crystal & space group & case & method & remark & result \\
\hline
monoclinic Cu₃In₄ & C2/m, no. 12 & - & LDA & doubtful: it includes the strain energy of another functional's geometry & formation energy 0.07 eV/atom \\
rhombohedral Ge₄SSe₂Te & R3m, no. 160 & - & PBEsol & doubtful: it relaxed to a cell whose proportions differ from the given one's by over 8% & volume per atom 22.2 Å3/atom \\
triclinic Co₉AgCu₂ & P1̄, no. 2 & (001) in-plane biaxial strain of -1% & EAM (force field) & - & strain energy per atom 1.292 meV atom⁻¹; mean in-plane stress (negative in compression) -1.778 GPa \\
monoclinic Hg₂SnBi₅ & Cm, no. 8 & - & LDA & doubtful: it relaxed to a cell whose proportions differ from the given one's by over 8% & volume per atom 27.9 Å3/atom \\
SeO3 & Ama2 & - & LMBJ & - & average electron effective mass 0.94 mₑ \\
hexagonal BaPdO₃ & P6₃/mmc, no. 194 & - & vdW-DF3-opt2 & - & average electron effective mass 0.99 mₑ \\
monoclinic Ni₇AuAl₄ & Pm, no. 6 & - & PBEsol & - & formation energy -0.49 eV/atom \\
triclinic C₂₀H₂₀AsF₆O₄S₁₂ & P1̄, no. 2 & pressure: 2 GPa & rVV10 & - & lowest optical phonon frequency at Γ (imaginary shown as negative) 41.85 cm⁻¹ \\
CdZn2Se2Te & P3m1 & - & PBEsol & - & volume per atom 26.1 Å3/atom \\
Rb2I3BrF2 & I4mm & - & N12 & - & volume per atom 35.1 Å3/atom \\
tetragonal Ta₄Pt₅ & I4/mmm, no. 139 & - & MS-PBEl & doubtful: it includes the strain energy of another functional's geometry & formation energy -0.55 eV/atom \\
orthorhombic BaSrHfS₄ & Cmmm, no. 65 & +1% biaxial (001) strain at constant perpendicular cell length & BLYP & doubtful & directional harmonic mean hole mass ⟨1/mh*⟩⁻¹ 0.885 mₑ \\